Simulation summary

[r²SCAN] Pb6S5Se (#164), N atom occupying a S lattice site (N_S) (site 2 of 3), 1 out of 15: ΔE_sub = 3.96 eV
[r²SCAN] In5AgTe8 (#111), Cl atom occupying a Te lattice site (Cl_Te) (next to 3 In), 1 out of 16: ΔE_sub = 0.03 eV
[HSE06] ordered Si0.5Ge0.25Sn0.25 (#166), Co atom occupying a Si lattice site (Co_Si) (next to 3 Ge and 1 Sn), 1 out of 16 (remark: doubtful: it includes the strain energy of another functional's geometry): ΔE_sub = 2.32 eV
[HSE06] Mo3K2As3 (#187), vanadium atom occupying a Mo lattice site (site 2 of 2), 1 out of 12: ΔE_sub = -0.42 eV